First-principles data

Q: What does G0W0@ωB97X-D3(BJ)//ωB97X-D3(BJ) give for gaseous BCl2(NMe3) (name: dichloro(trimethylamine)boron) (remark: not checked against measurements)?
A: The EB of occupied level 19 (numbered from the HOMO, degenerate levels grouped) is 24.2 eV, the EB of occupied level 20 (numbered from the HOMO, degenerate levels grouped) is 24.8 eV and the EB of occupied level 21 (numbered from the HOMO, degenerate levels grouped) is 30.6 eV.